With PBEsol, we obtain for a (001) film of Ca3Ni4In4 (about 8 Å thick (on the ordered crystal's own axes), with Zn for the outermost In) a mean distance to the closest neighbouring atom of 2.597 Å, a thickness d from the bottommost to the topmost atom of 6.685 Å and a distance from a substituted site to the nearest host atom in the film of 2.408 Å.
With PET-OMAD-S (machine-learned potential), we obtain for Ga substituting for Sn (Ga_{Sn}) (site 1 of 2) in Sn6AsTe3S2 in C2/m, #12 (1 in 18) a substitution energy of 0.27 eV.
Calculations on Rh3Co7 in Amm2, #38 with PBEsol yield a volume per atom of 11.5 A^3/atom.
Calculations on a neutral Sb-on-P antisite defect (Sb_{P}) (next to 2 Al and 2 Ga) in Ga3AlP2Sb2 in Pmm2, #25 (32-atom cell) with DD-r2SCANH+SOC yield a computed largest Eg near the Fermi energy of 0.850 eV and a computed E_LUMO − E_HOMO of 0.850 eV.
Calculations on a sheet of MnTa2S6 in C2/m (1 layer) with rVV10 yield a net spin moment of 0.12 μB per atom.
Calculations on the (100) surface plane of NbIr2Cu in I4/mmm, #139 (3.9 Å film) with HSE06 yield an electron work function of 4.98 eV.
Calculations on BaLaPt8B2 in P6/mmm, #191 with r²SCAN yield an a of 5.577 Å and a c-axis lattice parameter of 7.605 Å.
Calculations on Pb substituting for Sn (Pb_{Sn}) in NbMoSn4 in I4/mcm, #140 (1 in 16) with SevenNet-l3i5 (machine-learned potential) yield a substitution energy of 0.63 eV.
Calculations on Ba5Sb2O2 in C2/m with r²SCAN yield a formation energy of -1.94 eV/atom.
Calculations on NaAcPo2 in R-3m with HSE06 yield a computed Eg^dir of 2.309 eV.
With optPBE-vdW, we obtain for the (100) surface plane of Sn2Ge3SeTe4 in Imm2, #44 (8.4 Å film) an E_vac − E_CBM of 4.25 eV.
Calculations on Mo substituting for W in Bi2WO6 in Aea2 (1 in 4) with BLYP (remark: doubtful: it includes the strain energy of another functional's geometry) yield a substitution energy of 0.57 eV.